DFT results

Compound; Symmetry; Theory; Result
Hg4P2BrCl; I-4; DFT (PBEsol); formation energy -0.20 eV atom⁻¹
In1 S1 Sc2; R-3m; DFT-LDA; incompressibility 90 GPa